4H-SiC, beryllium replacing carbon (Be_C), most stable geometry for each charge state; DD-r²SCAN (remark: not checked against measurements); defect relaxation volume in charge state -1 at EF = E_VBM 9.9 Å³; relaxation volume for q = -1, EF at the CBM 9.4 Å³; change in formation energy per unit tensile biaxial strain in the (001) plane for charge state -1 with the Fermi level at the valence band maximum -189 meV/%; lowest slope of formation energy vs. tensile strain among defect orientations, uniaxial stress along [100], charge -1, Fermi level at the valence band maximum -90 meV/%; maximum strain derivative of the defect formation energy over orientations, uniaxial tension along [100], charge state -1, Fermi level at the VBM -47 meV/%